Simulation summary

HSE06 ΔSCF run on bilayer of a-ZrO2 on top of a-Al2O3, Zr atom (bonded to 6 O at 2.04 to 2.24 Å; 3.6 Å from the defect's centre; 3.6 Å into the amorphous ZrO2 from the interface) at an O vacancy (charge 0; 4.2 Å into the amorphous ZrO2 from the interface) in a stack (remark: atoms' shifts narrowly missed their lab check; one small model of the interface; includes a wider rearrangement of the stack) finished: Zr 3d binding energy shift relative to the average inside the defect-free amorphous ZrO2 = -0.64 eV
r²SCAN ΔSCF run on cubic Y2O3 (space group Ia-3), zirconium replacing yttrium complexed with silicon replacing yttrium (Zr_{Y}–Si_{Y}), charge 0, on the Y site with 6 O at 2.25 to 2.33 Å, atom: Zr with 6 O at 2.04 to 2.25 Å, part of the defect (remark: such values missed their lab check, which had only other elements; less sure, as charge may have moved towards the hole) finished: Zr 3d BE shift referenced to the zirconium-on-yttrium defect with charge +1 = -0.60 eV, core-hole screening contribution to the Zr 3d binding-energy shift with respect to substitutional Zr_Y with charge +1 = 0.01 eV